Q: What does TASK on r2SCAN geometries give for ZnTe (F-43m) with Cl on 1.56% of the Te sites (2.8×10²⁰ cm⁻³) (periodic array of neutral dopants, at the undoped r2SCAN+rVV10 lattice, no spin-orbit coupling) (remark: the same calculation in HSE06 missed its lab check; the sampled k-points may miss some valleys)?
A: The optical effective mass of electrons m*$_{opt}$ is 0.255 m0 and the ħω_p is 1.23 eV.

Q: What does harmonic transition-state theory on RPBE//rev-vdW-DF2 give for H transfer to the surface, Mo((CH$_{3}$)$_{3}$CN)2(N(CH$_{3}$)$_{2}$)2* → Mo((CH$_{3}$)$_{3}$CN)2(CH$_{3}$NCH$_{2}$)(N(CH$_{3}$)$_{2}$)* + H*, on the (110) surface of molybdenum carrying 9.1 preadsorbed CO per nm² (in-plane cell area 1.75 nm²) (remark: any barrier to entering the layer is left out; may be too fast, as any rise to the separated fragments isn't counted)?
A: The decadic logarithm of the reactive sticking coefficient at 300 °C in the absence of blocking by the layer is -28.0.

Q: What does r2SCAN on HSE06 geometries give for Hf on Al's site next to O on N's site in wurtzite AlN (P63mc) (charge -1, spin 1/2, about Cs symmetry, nucleus: N with 4 Al at 1.87 to 1.94 Å, 4.12 Å from the atom with the most spin, mean of 2 alike)?
A: The quadrupolar coupling constant C$_{Q}$ for nitrogen-14 is -0.24 MHz and the net spin within the atom's Voronoi cell is 0.017 electrons.

Task: estimate the HSE06 result for the beryllium-fluorine pair (Be$_{Ga}$–F$_{O}$) in β-gallium oxide (C2/m) (lowest formation energy configuration for each q) (remark: the supercell may bias an open shell's anisotropy; not checked against measurements).
Answer: lowest principal value of the elastic dipole tensor for q = +1, E$_{F}$ = E$_{VBM}$ (positive = expansive) -8.8 eV, middle of the three eigenvalues of the elastic dipole P, charge state q = +1, Fermi level pinned at the VBM, P > 0 for expansion -5.2 eV and largest elastic dipole eigenvalue at charge +1, Fermi energy at the valence-band maximum (positive if the lattice expands) -2.7 eV